Q: What does HSE06 ΔSCF on r2SCAN geometries give for the As–Ga complex (AsGe–GaGe) in Ge (at the measured lattice, charge 0, atom: Ge with 3 Ge at 2.45 to 2.46 Å and 1 As at 2.48 Å, 2.5 Å from the defect) (remark: such values missed their lab check; one k-point can split like atoms by about 0.3 eV)?
A: The change in germanium 2p binding energy from its perfect-crystal value is 0.32 eV.

Task: estimate the DD-PBE0 on HSE06 geometries result for the C–S complex (CSi–SSi) in Si (charge +1, spin 1/2, about C3v symmetry, nucleus: Si with 4 Si at 2.35 to 2.37 Å, 3.37 Å from the atom with the most spin, mean of 3 alike) (remark: sensitive to the k-mesh; rough, as it's sensitive to the k-mesh; the isotropic part lacks core polarization).
Answer: ²⁹Si Fermi contact term -27.0 MHz and anisotropic ²⁹Si hyperfine constant b (A∥ = a + 2b) -6.10 MHz